Computed values

formula	symmetry	system	method	mean separation of the defect's carbon atom from 4 neighbouring nitrogen atoms [Å]
β-Si3N4	-	point defect C_Si, defect charge 0, Cs point symmetry	HSE06 at r2SCAN's lattice	1.531
wurtzite AlN	P63mc	point defect C_Al, charge state +1, C_3v symmetry	RPBE at r2SCAN's lattice	1.574